Simulation summary

| compound | symmetry | case | theory | formation energy [eV/atom] |
|---|---|---|---|---|
| Lu₂Ta₅V₃Fe₂₀ | I4̄m2, no. 119 | - | r²SCAN | -0.04 |
| MoAgSi₂ | C2/m, no. 12 | - | r²SCAN | -0.19 |
| CoTi₇N₈ | Fm3̄m, no. 225 | - | r²SCAN | -1.70 |
| Ag3ZrNbS5 | P3 | - | r2SCAN+rVV10 | -0.91 |
| Ru₃Te₅ | C2/c, no. 15 | - | r2SCAN+rVV10 | -0.25 |
| Ba₅SrAuScHf₂Ti₂O₁₈ | I4̄m2, no. 119 | - | r²SCAN | -3.12 |
| Sr₅Bi₆NiO₁₂Br₆ | Amm2, no. 38 | - | r2SCAN+rVV10 | -2.00 |
| Ta₂RhZn | P4/nmm, no. 129 | spin-paired calculation | r²SCAN | -0.28 |
| Cu₂P₂O₇ | P2₁/m, no. 11 | - | r2SCAN+rVV10 | -1.81 |
| CrIr₂MoO₁₀ | P1, no. 1 | - | r²SCAN | -1.38 |
| Mn₄Co₄C | I4/mmm, no. 139 | - | r²SCAN | -0.09 |
| Ti2SnO5 | P21/c | - | r2SCAN+rVV10 | -2.88 |
| half-Heusler ZrNiSn | F-43m | - | r²SCAN | -0.75 |
| ZrRu2O5 | C2/c | - | r²SCAN | -1.90 |
| AlHfVO₆ | P2/c, no. 13 | - | r²SCAN | -3.11 |
| ThSeS | Pnma | - | r²SCAN | -2.23 |